First-principles data

Task: estimate the PBEsol result for a sheet of HfPtSe3Te (remark: doubtful).
Answer: WF 4.51 eV

Q: What does LDA give for a thin film exposing the (0001) face of Hg3 Li1 (~7 Å thick, outermost Hg replaced by Au)?
A: The WF is 4.62 eV.

Q: What does PBE give for ordered In$_{0.5}$Ga$_{0.5}$P$_{0.5}$As$_{0.5}$ [P3m1]?
A: The a-axis lattice constant is 4.129 Å and the c-axis lattice parameter is 6.796 Å.

Q: What does r²SCAN give for a neutral Al monovacancy (V$_\text{Al}$) in Al1 Ti1 [P-6m2] (36-site supercell)?
A: The N(E) within ~0.4 eV of E$_F$ is 1.026 states/eV per atom.

Q: What does r²SCAN give for a (0 0 1)-oriented surface of Mo2 Si6 W1 [C222] (13.2 Å thin film)?
A: The WF is 4.14 eV.

Q: What does PBEsol give for rhombohedral K$_2$Sn$_2$O$_3$?
A: The calculated electronic band gap is 0.98 eV.

Q: What does LDA give for rutile TiO$_2$?
A: The a-axis lattice constant is 4.543 Å, the c-axis lattice parameter is 2.917 Å, the mass per unit volume is 4.405 g/cm³, the ⟨d$_{NN}$⟩ is 1.927 Å and the closest atom–atom distance is 1.927 Å.
In the lab, it shows a = 4.58 Å (rutile) and a density of 4.245 g/cm³ (rutile).

Q: What does PBE give for the (110) surface of fluorite-type Al2Cu [Fm-3m] (12.3 Å film)?
A: The specific surface energy is 1.24 J/m^2.